Within rev-vdW-DF2, an ordered monolayer of the silanetriol C12H12O3Si (O-H* + R-Si(OH)3 → O-Si(OH)2R* + H2O, R = biphenyl-4-yl) on hydroxylated α-Al₂O₃(0001) (15.3 bridging OH/nm²) (surface density 5.11 molecules per nm², 2 in each cell) (remark: this kind of calculation missed its lab check; such changes were mostly too negative; the silanes aren't cross-linked) is found to have a ΔWF upon coating (vacuum-level offset, band bending not included) of 1.01 eV.
An ordered monolayer of the thiol C8H18S (R-SH → RS* + ½ H2, R = octyl) on bare Cu(100) (3.94 molecules per nm², 1 per cell) was studied in BEEF-vdW on rev-vdW-DF2 geometries (remark: this kind of calculation missed its lab check; without the metal adatoms that real thiolates bind; such changes were mostly too negative), where its ΔΦ equals -1.38 eV.
An ordered monolayer of the thiol C11H24S (R-SH → RS* + H*, R = undecyl, H* on a surface anion) on clean monoclinic HfO₂(1̄11) (surface density 2.29 molecules per nm², 1 in each cell) was studied in optB88-vdW on rev-vdW-DF2 geometries (remark: this kind of calculation missed its lab check; such changes were mostly too negative), where its ΔWF upon coating (vacuum-level offset, band bending not included) equals -0.80 eV.
An ordered monolayer of the thiol C11H25NS (R-SH → RS* + H*, R = 11-aminoundecyl, H* on a surface anion) on bare Cu2O(111) (4.84 molecules per nm², 3 per cell) was studied in rev-vdW-DF2 (remark: this kind of calculation missed its lab check; such changes were mostly too negative; a non-stoichiometric surface may be more stable; the molecules pull a cation off the surface, and may etch it), where its ΔWF upon coating (vacuum-level offset, band bending not included) equals -1.59 eV.
Within rev-vdW-DF2, an ordered monolayer of the carboxylic acid C13H10O2 (R-COOH → RCOO* + H*, R = biphenyl-4-yl, H* on a surface anion) on pristine (101) face of TiO₂ in the anatase structure (surface density 2.58 molecules per nm², 1 in each cell) (remark: this kind of calculation missed its lab check; such changes were mostly too negative) is found to have a ΔWF upon coating (vacuum-level offset, band bending not included) of -1.34 eV.
Within r2SCAN+rVV10 on rev-vdW-DF2 geometries, an ordered monolayer of the thiol C2H6S (R-SH → RS* + ½ H2, R = ethyl) on bare Mo(110) substrate (surface density 3.58 molecules per nm², 1 in each cell) (remark: this kind of calculation missed its lab check; such changes were mostly too negative) is found to have a ΔΦ of -1.79 eV.
Within rev-vdW-DF2, an ordered monolayer of the silanetriol C10H7F17O3Si (O-H* + R-Si(OH)3 → O-Si(OH)2R* + H2O, R = 1H,1H,2H,2H-perfluorodecyl) on α-quartz SiO2(0001) with 9.7 geminal silanols per nm² (3.25 molecules per nm², 2 per cell) (remark: this kind of calculation missed its lab check; such changes were mostly too negative; the silanes aren't cross-linked) is found to have a ΔWF upon coating (vacuum-level offset, band bending not included) of 1.37 eV.
Within BEEF-vdW on rev-vdW-DF2 geometries, an ordered monolayer of the amine C6H7N (R-NH2 → RNH2*, R = phenyl) on bare Co(0001) (4.76 molecules per nm², 2 per cell) (remark: this kind of calculation missed its lab check; such changes were mostly too negative) is found to have a ΔΦ of -2.22 eV.
An ordered monolayer of the phosphonic acid C18H39O3P (R-PO(OH)2 → RPO3* + H2, R = octadecyl) on bare W(110) substrate (surface density 4.04 molecules per nm², 2 in each cell) was studied in BEEF-vdW on rev-vdW-DF2 geometries (remark: this kind of calculation missed its lab check; such changes were mostly too negative), where its ΔΦ equals -1.58 eV.
An ordered monolayer of the thiol C6H6S (R-SH → RS* + ½ H2, R = phenyl) on bare Ag(111) substrate (surface density 3.97 molecules per nm², 2 in each cell) was studied in r2SCAN+rVV10 on rev-vdW-DF2 geometries (remark: this kind of calculation missed its lab check; without the metal adatoms that real thiolates bind; such changes were mostly too negative), where its ΔΦ equals -0.48 eV.
Within optB88-vdW on rev-vdW-DF2 geometries, an ordered monolayer of the phosphonic acid C11H26NO3P (R-PO(OH)2 → RPO3H* + ½ H2, R = 11-aminoundecyl) on bare Ru(0001) substrate (surface density 3.97 molecules per nm², 1 in each cell) (remark: this kind of calculation missed its lab check; such changes were mostly too negative; noisy by about 0.05 eV) is found to have a ΔΦ of -3.43 eV.